{"formula": "strontium aluminum hafnium oxide SrAl2HfO6", "sg": "R32", "case": "P = 3 GPa", "xc": "PBE", "cell volume per atom [Å3/atom]": 10.4}
{"formula": "In2Ga6Se5S3", "sg": "P3m1", "case": "at 1.5 GPa", "xc": "HSE06@PBE", "theoretical minimum direct band gap [eV]": 1.500}
{"formula": "LiCo4PBi2", "sg": "P4/mmm", "xc": "MACE-MPA-0 (machine-learned potential)", "cell volume per atom [Å3/atom]": 19.5}
{"formula": "hafnium germanate", "sg": "Cmmm", "case": "shear strain of +5.4% between the [001] and [100] directions", "xc": "PBEsol", "ΔE vs. the undeformed cell [meV atom⁻¹]": 16.38, "σ_shear [GPa]": 8.768}
{"formula": "ordered Mg0.5Cd0.5SnO3", "sg": "Cm", "case": "-1% uniaxial deformation along [100]", "xc": "PBE", "ΔE vs. the undeformed cell [meV atom⁻¹]": 0.328, "longitudinal stress in uniaxial tension (+) or compression (−) [GPa]": -0.643}
{"formula": "YFe5", "sg": "P6/mmm", "xc": "rev-vdW-DF2", "theoretical energy gap [eV]": 0.00}
{"formula": "ordered Sn0.5Si0.5O2", "sg": "Cmmm", "case": "+1.6% biaxial strain in (100), no Poisson relaxation", "xc": "PBE", "wavenumber of the lowest-lying optical phonon at the Brillouin zone centre (negative if imaginary) [cm⁻¹]": 153.6, "ε∞ (isotropic average)": 4.333}
{"formula": "rubidium silver iodide RbAgI2", "sg": "P-3m1", "case": "P = 1 GPa", "xc": "HSE06", "theoretical minimum direct band gap [eV]": 3.582}
{"formula": "Fe2CoNiB2", "sg": "Fmm2", "case": "+2.25% biaxial strain in the (001) plane", "xc": "LDA", "cell volume per atom [Å3/atom]": 8.4}
{"formula": "HfNbCN", "sg": "P4/mmm", "xc": "PBEsol", "cell volume per atom [Å3/atom]": 11.3}
{"formula": "hafnium(IV) silicate", "sg": "Cmmm", "case": "(001) in-plane biaxial strain of +1.2%", "xc": "GW (G0W0 from PBE)", "theoretical minimum direct band gap [eV]": 3.586}
{"formula": "ordered InP0.25As0.75", "sg": "Cmm2", "case": "(100) in-plane biaxial strain of +2.4%", "xc": "PET-OMAD-S+D3(BJ) (machine-learned potential)", "wavenumber of the lowest-lying optical phonon at the Brillouin zone centre (negative if imaginary) [cm⁻¹]": 48.69}
{"formula": "A15 Nb3Sb", "case": "+1.6% uniaxial deformation along [001]", "xc": "PET-OMat-S (machine-learned potential)", "ΔE vs. the undeformed cell [meV atom⁻¹]": 2.170, "longitudinal stress in uniaxial tension (+) or compression (−) [GPa]": 2.342}
{"formula": "InAlN2", "sg": "P3m1", "case": "+1% biaxial strain in the (0001) plane", "experiment": "Al0.5In0.5N (alloy, wurtzite, P63mc): optical gap = 2.56 eV (film, sputtered on sapphire, degenerate n-type 10^20-10^21 cm-3, Burstein-Moss shifted)", "xc": "PBE0", "theoretical minimum direct band gap [eV]": 2.627}
{"formula": "indium mononitride", "case": "(0001) in-plane biaxial strain of +1%", "experiment": "unstrained InN (P63mc): band gap = 0.7 eV (300 K, direct)", "xc": "PBE+D3", "remark": "doubtful: the gap is so narrow that the bands may be crossed or inverted", "theoretical energy gap [eV]": 0.02}
{"formula": "3R-calcium disilicide", "sg": "R-3m", "case": "(0001) in-plane biaxial strain of -2.4%", "xc": "PBE", "wavenumber of the lowest-lying optical phonon at the Brillouin zone centre (negative if imaginary) [cm⁻¹]": 169.4}
{"formula": "lithium cobalt gallium oxide LiCo2GaO4", "sg": "C2/m", "xc": "r2SCAN", "remark": "doubtful", "density of states N(E) averaged over approximately EF ± 0.2 eV [states/eV per atom]": 0.041}
{"formula": "CuO2", "sg": "Fd-3m", "case": "+2% biaxial strain in the (001) plane, other dimensions held", "xc": "PBE", "mean nearest-neighbour distance [Å]": 1.935, "shortest center-to-vertex distance in the Cu coordination polyhedron [Å]": 1.935, "maximum distance from Cu to its first-shell neighbors [Å]": 1.969}
{"formula": "MgSnO2", "sg": "P21/m", "case": "+1% uniaxial strain along [010]", "xc": "PBEsol", "cell volume per atom [Å3/atom]": 16.0}
{"formula": "ordered HfSe0.5Te1.5", "sg": "Pm", "xc": "r2SCAN+rVV10", "remark": "doubtful", "density of states N(E) averaged over approximately EF ± 0.2 eV [states/eV per atom]": 0.074}
{"formula": "potassium thallium bromide KTlBr2", "sg": "P-3m1", "xc": "GW (G0W0 from PBE)", "theoretical minimum direct band gap [eV]": 4.935}
{"formula": "CuSbBr4", "sg": "P2/m", "xc": "GW (G0W0 from LDA)", "theoretical minimum direct band gap [eV]": 1.446}
{"formula": "Pd3Sn", "sg": "Pm-3m", "case": "on the lattice of Ti3Sn", "xc": "PBEsol", "mean nearest-neighbour distance [Å]": 2.907, "mean distance d_avg of the 12 nearest atoms from the Pd site [Å]": 2.907}
{"formula": "ordered In0.75Al0.25N", "sg": "P3m1", "xc": "RPBE", "ΔHf [eV per atom]": -0.16}
{"formula": "LuGa2AlO6", "sg": "Cm", "case": "+3% biaxial strain in the (001) plane", "xc": "PBE+D3(BJ)", "theoretical energy gap [eV]": 2.09}
{"formula": "ruthenium nickel silicide RuNi3Si4", "sg": "Pm", "xc": "r2SCAN+rVV10", "cell volume per atom [Å3/atom]": 12.2}
{"formula": "silver bismuth antimonide Ag2BiSb", "sg": "P-6m2", "xc": "SevenNet-0 (machine-learned potential)", "cell volume per atom [Å3/atom]": 25.4}
{"formula": "ThCoGa4", "sg": "Cmcm", "case": "-4.5% uniaxial strain along [001]", "xc": "r2SCAN+SOC", "cell volume per atom [Å3/atom]": 17.4}
{"formula": "stannite-type Cu2ZnSiTe4", "xc": "r2SCAN", "cell volume per atom [Å3/atom]": 26.6}
{"formula": "YScPb", "sg": "I4/mmm", "xc": "LDA", "density of states N(E) averaged over approximately EF ± 0.2 eV [states/eV per atom]": 1.321}
{"formula": "Ge3Si3P4As2", "case": "two-dimensional crystal, +1% in-plane biaxial strain", "xc": "PBEsol", "theoretical minimum direct band gap [eV]": 1.728}
{"formula": "CdHg2SeTe2", "sg": "P3m1", "xc": "Stillinger-Weber (force field)", "elastic stiffness c44 [GPa]": 15.69, "ν (Hill average)": 0.329, "longitudinal wave velocity of the polycrystalline aggregate [km s⁻¹]": 3.048, "polycrystalline shear wave velocity [km s⁻¹]": 1.539, "ΘD (elastic) [K]": 162.1}